Computed values

Mg2Sn (110)/PbBi2S4 (001), lattice match 3
functional: r²SCAN+rVV10
work of separation: 0.937 J/m²
shortest distance across: 2.40 Å
interface dipole: -0.393 eV

Bi2MgO6 (110)/AlAs (110)
functional: r²SCAN+rVV10
work of separation: 4.56 J/m²
shortest distance across: 1.72 Å
interface dipole: 1.90 eV

Fm-3m LaSb(100) on I4/mmm NbGa3(101)
functional: r²SCAN+rVV10
work of separation: 1.76 J/m²
shortest distance across: 2.56 Å
contact potential: -0.595 eV

rhombohedral LaAlO3 (10-14)/La2Si2O7 (011)
functional: r²SCAN+rVV10
work of separation: 1.08 J/m²
shortest distance across: 2.28 Å
interface dipole: 1.99 eV